First-principles data

MoCl5 adsorbed on amorphous HfO$_{2}$ surface with 6.7 F atoms per nm² (lateral cell area: 1.19 nm²) was studied in transition-state theory on r2SCAN+rVV10 (remark: not checked against measurements; one patch of a glass that a learned potential made; the slab has a lower form), where its Arrhenius activation energy of molecular desorption at 250 °C equals 1.66 eV, its log10 of the pre-exponential factor for molecular desorption in s⁻¹ at 250 °C equals 17.9, its log10(k$_{des}$/s⁻¹) for molecular desorption at 150 °C equals -1.9, its log10(k$_{des}$/s⁻¹) for molecular desorption at 250 °C equals 1.9, its log10(k$_{des}$/s⁻¹) for molecular desorption at 350 °C equals 4.4 and its log10(k$_{des}$/s⁻¹) for molecular desorption at 450 °C equals 6.3.

Within transition-state theory on HSE06-D3(BJ)//r2SCAN+rVV10, tricarbonyl(trimethylenemethane)ruthenium adsorbed on a full inhibitor layer of phenol (bound by phenol + OH* → C6H5O* + H2O; 4.1 per nm²), less one molecule per cell, on amorphous SiO$_{2}$ with 4.1 OH/nm² (lateral cell area: 1.45 nm²) (remark: not checked against measurements; one patch of a glass that a learned potential made; the slab has a lower form; with estimated vibrations) is found to have an Arrhenius activation energy of molecular desorption at 250 °C of 0.56 eV, a log10(k$_{des}$/s⁻¹) for molecular desorption at 150 °C of 10.9, a log10(k$_{des}$/s⁻¹) for molecular desorption at 250 °C of 12.2 and a log10(k$_{des}$/s⁻¹) for molecular desorption at 350 °C of 13.0.